DFT results

NaCl-type LaSe
functional: derived from our DFT code (r²SCAN) and from the RPA on formation and cohesion (on PBEsol's orbitals)
shift in formation energy E_f on going from DFT to RPA: 0.17 eV per atom

rock-salt LaAs (Fm-3m)
functional: derived from VASP (BEEF-vdW) and from the RPA on formation and cohesion (on PBEsol's orbitals)
shift in formation energy E_f on going from DFT to RPA: -0.09 eV per atom

Ti4N5 (C2/m, monoclinic)
functional: derived from our DFT code (r²SCAN) and from the RPA on formation and cohesion (on PBEsol's orbitals)
shift in formation energy E_f on going from DFT to RPA: 0.24 eV per atom

CsN5 (I4cm)
functional: derived from VASP (r²SCAN) and from the RPA on formation and cohesion (on r²SCAN's orbitals)
shift in formation energy E_f on going from DFT to RPA: 0.14 eV per atom

WC-type NbN
functional: derived from VASP (r²SCAN) and from the RPA on formation and cohesion (on r²SCAN's orbitals)
shift in formation energy E_f on going from DFT to RPA: 0.11 eV per atom